Computed values

When the (110) facet of Ni-Ga compound NiGa (P2_13) (treated as non-magnetic) is calculated with DFT (PBEsol), the specific surface energy is 1.83 J m⁻².

We ran DFT (r2SCAN) on the (012) facet of Mn-Co compound MnCo (Imma) and found that its specific surface energy is 2.07 J m⁻².

We ran DFT (r2SCAN) on the (10-10) surface of NaBaTaReO6 (P63mc) and found that its specific surface energy is 1.22 J m⁻².

We ran DFT (r2SCAN) on the (11-20) facet of titanium manganese cobalt germanide (TiMnCo4Ge2) (R-3m) and found that its specific surface energy is 2.11 J m⁻².